Calculated properties

| Compound | Space group | Case | Functional | Result |
|---|---|---|---|---|
| Ba₂₄AuZr₅O₃₄(O₂) | P1, no. 1 | - | r2SCAN0 | cell volume per atom 18.3 Å³/atom |
| MgIrSn | Fddd | - | r²SCAN | density ρ 9.77 g/cm^3; cohesive energy (E_coh) 4.39 eV/atom; total DOS at the Fermi energy 0.292 per eV per atom |
| PbCe2ThGe4O16 | C2 | - | r²SCAN | E_f -2.44 eV/atom |
| NaLi3Cd2In4S10 | P21 | Zn on In's site | r2SCAN+rVV10, against HSE06's band edges | dopant acceptor level above the VBM 1.16 eV; depth of the defect's deepest level from the nearer band edge 1.16 eV |